formula  space group  theory  ΔEf [eV per atom]
B3MoTi  Cmcm, #63  DFT (r2SCAN)  -0.9
Ba2CaH2O2  I4/mmm  hybrid DFT (HSE06)  -1.8
As4Sc3Ti  P63/mmc, #194  DFT (r2SCAN)  -1.4
Na8O24S6Si  P-3, #147  r²SCAN+rVV10  -1.9